First-principles data

| Compound | Space group | Method | Result |
|---|---|---|---|
| Ba₂Ag₂ZnO₂Se₂ | Cmce, no. 64 | r2SCAN+rVV10 | net spin moment 0.00 Bohr magnetons per atom |
| RbVMoCl₆ | P3m1, no. 156 | HSE06 | maximum magnetic moment on an individual atom 2.38 μ_B; μ0M 0.00 T |
| NiPdCl₄ | P2₁/m, no. 11 | r2SCAN+U+rVV10 | maximum magnetic moment on an individual atom 1.67 μ_B; μ0M 0.00 T; energy of the lowest non-ferromagnetic order relative to the ferromagnetic state -5 meV per magnetic atom |
| KCaBi | P4/nmm, no. 129 | r²SCAN | net spin moment 0.00 Bohr magnetons per atom |